compound	space group	case	functional	remark	frequency of resonant phonon scattering [THz]
4H-SiC	P63mc	Cr on Si's site, 4H polytype, hexagonal (h) Si site, neutral, 2 unpaired electrons	HSE06 (partly with r2SCAN force constants) + T-matrix	not checked against measurements; leaves out scattering by the defect's spin or reorientation; from a small supercell, whose images affect the defect strongly	6.6
carbon (C)	Fd-3m	iron at an interstitial site (Fe_i), neutral charge state, spin magnetic moment 2 μ_B	HSE06 (partly with r2SCAN force constants) + T-matrix	not checked against measurements; leaves out scattering by the defect's spin or reorientation; from a small supercell, whose images affect the defect strongly	5.9